First-principles data

HfZrO4 (Pc), Al on Hf's site next to W on Hf's site, polar orthorhombic phase, Hf and Zr in alternate (001) planes, charge -1, spin 1, about C1 symmetry | r2SCAN on HSE06 geometries | summed spin population Σρ(Al): 0.00 electrons | summed spin population Σρ(Hf): 0.03 electrons | summed spin population Σρ(O): 0.42 electrons | summed spin population Σρ(W): 1.47 electrons | summed spin population Σρ(Zr): 0.08 electrons
amorphous Si4O5N2 network, reaction Si-N + HBr → Si-Br + H-N of one molecule with one Si-N bond, at one 1.75 Å bond picked for a low product, with the attacked Si bonded to 2 O and 2 N, and the leaving N to 3 Si at angles of 88° and 137° to the bond, at the transition state | r2SCAN+rVV10 (remark: a learned potential made the glass) | imaginary frequency ω_i of the unstable mode in an otherwise rigid glass: 962 cm⁻¹ | internuclear distance r between the attacked silicon and the leaving nitrogen: 1.83 Å | Si–Br distance (attacked atom to the molecule's Br): 3.18 Å | d(Br_molecule–H_transferred): 1.76 Å | r(leaving N···transferred H): 1.35 Å
Ge, indium-indium pair (In_{Ge}–In_{Ge}), spin state with total moment 0 μB for defect charge 0 and 1 μB for defect charge -1 | HISS (remark: the pair isn't bound at some charges; such values missed their lab check) | reorganization energy in charge state 0, from the optimized geometry of charge state -1: 0.16 eV | S_HR in charge state 0, from the geometry of charge state -1: 11 | 1D effective phonon energy ħΩ, charge 0, 0/-1 CCD: 14 meV | reorganization energy in charge state -1, from the optimized geometry of charge state 0: 0.21 eV | S_HR in charge state -1, from the geometry of charge state 0: 12 | 1D effective phonon energy ħΩ, charge -1, 0/-1 CCD: 18 meV
α-quartz SiO2, carbon-copper pair (C_{O}–Cu_{i}), total magnetic moment 1 μB for q = 0 and 0 μB for q = -1, metastable configuration at q = -1 | HSE06 hybrid DFT | mass-weighted displacement ΔQ between charge states 0 and -1: 2.25 amu^½ Å | maximum atomic displacement between charge states 0 and -1: 0.28 Å
bare TiO2(110) in the rutile structure, ordered monolayer of the carboxylic acid C8H8O2 (R-COOH → RCOO* + H*, R = benzyl, H* on a surface anion), 5.23 molecules/nm², 2 per cell | rev-vdW-DF2 (remark: this kind of calculation missed its lab check; sensitive to the slab's thickness; such tilts were far too large; not every molecule is bonded to the surface; protons moved, so the layer isn't quite the equation's product) | average chain tilt angle with respect to the surface normal: 41.5 deg
the reaction Ti(N(CH3)2)Cl2* → Ti(N(CH3)2)Cl* + Cl* on Si/Ti-terminated Ti5Si3(0001) | RPBE//rev-vdW-DF2 (remark: this method puts whole depositions too far uphill; the program warned about an electronic state) | reaction energy for separately adsorbed reactants and products: -0.33 eV
Ta(110) (clean surface), ordered monolayer of the thiol C6HF5S (R-SH → RS* + ½ H2, R = pentafluorophenyl), 3.72 molecules/nm², 2 per cell | rev-vdW-DF2 (remark: not checked against measurements; a packing with broken molecules is lower, so the layer may not last) | average reaction energy per adsorbate (uncoated surface and gas as reference, negative = favourable): -2.95 eV | reaction energy per unit area relative to the uncoated surface and gas-phase molecules (negative = favorable): -11.0 eV/nm²
silicon dangling bond with two Si neighbors and one O neighbor, near the interface between Si(001) and HfO2, 0.6 Å into the Si from interface 2, the lower (001) face of Si against HfO2, total charge 0, reaction: among the atoms of Si• + HF, a step that breaks Hf-F and O-Hf and forms Si-F | r2SCAN+rVV10 (remark: one path at one site in one model; the reactants have a lower arrangement; not checked against measurements) | initial-state energy on the reaction path, measured from the bare neutral dangling bond and isolated HF: -0.84 eV
gaseous Ru(Me-amd)2(NH2)2(CO), Me-amd: N,N'-dimethylacetamidinate | r2SCAN-D4//ωB97X-D3(BJ) (remark: a species has a lower, rearranged form) | E_T − E_S: 17.9 kJ/mol
amorphous Ga-Zn-O with Ga:Zn = 5:1, O atom (bonded to 2 Ga and 1 Zn; to 3 Ga and 1 Zn without the defect; 2.88 Å from the defect) at an O vacancy holding one H (charge -1; as H on metal; the missing O was bonded to 3 Ga; nearest metals Ga at 1.6 Å, Ga at 2.1 Å, Ga at 2.2 Å, Zn at 3.2 Å and Ga at 3.6 Å) | r2SCAN meta-GGA (remark: such values missed their lab check; a learned potential made the glass; metals trap two of the electrons) | electric quadrupole coupling constant C_Q of the O-17 nucleus: 5.50 MHz | quadrupolar asymmetry: 0.17
elementary step Mo(NH3)I2* → Mo(NH2)I2* + H* on β-Mo2N(001) (Mo/N termination) | r2SCAN+rVV10//rev-vdW-DF2 (remark: this method puts whole depositions too far uphill; the program warned about an electronic state) | reaction energy for separately adsorbed reactants and products: -0.75 eV
InN (P63mc) with Sn on 1.39% of the In sites (4.5×10²⁰ cm⁻³), periodic array of neutral dopants, at the undoped r2SCAN lattice, no spin-orbit coupling | TASK on r2SCAN geometries (remark: not checked against measurements) | number of conduction-band electrons per donor: 1
H atom in an interstitial position near the boundary between orthorhombic HfO2(100) and amorphous SiO2, at a depth of 4.0 Å inside orthorhombic HfO2 measured from interface 2, with 1 O bond(s) in the +1 charge state and 3 Hf bond(s) in the -1 charge state | TASK (remark: one site in one model; the H stays a proton, with its electrons on the stack's own atoms; the same calculation in HSE06 missed its lab check) | effective correlation energy U for defect charge q = 0: -2.76 eV
gaseous Mn(SiH3)(CO)4, name: tetracarbonyl(silyl)manganese | binary-encounter-Bethe (BEB) theory on Hartree-Fock orbitals with an ωB97M-V threshold (remark: not checked against measurements) | total electron ionization cross section at 10 eV: 0.239 Å² | total electron ionization cross section at 12 eV: 0.780 Å² | total electron ionization cross section at 15 eV: 2.02 Å² | total electron ionization cross section at 20 eV: 4.49 Å² | total electron ionization cross section at 30 eV: 9.88 Å² | total electron ionization cross section at 50 eV: 15.0 Å²
bare (001) surface of C54-TiSi2, surface Si atom (bonded to 2 Si and 4 Ti, and to O of the adsorbate; 0.1 Å below the adsorbate-free surface's top heavy atom) beside reacted SO2 (split into 2 × O (on Si and Ti) and S (on Si and Ti)), adsorbed at a surface density of 0.64 × 10¹⁴ per cm² | PBEsol ΔSCF on r2SCAN+rVV10 geometries (remark: its lab check passed, but had no case like this; the thin slab distorts; the surface is metastable, as it has a lower form; other products may be lower) | Si 2p3/2 core-level binding energy (CLBE, Fermi-level reference, aligned to one measured peak): 100.00 eV | Si 2p3/2 binding energy shift relative to the substrate peak: 0.84 eV
bare (111)-oriented Pt, band of the antisymmetric Mo-Cl stretch of Cl bonded to Mo (one mode per cell) at the reacting site after the step MoO2Cl2 → MoOCl2* + O*, 1.1 nm² surface cell | rev-vdW-DF2 (remark: not checked against measurements; the product may have lower forms) | integrated IR absorption intensity per cell, polarised along the surface normal: 0.0 km/mol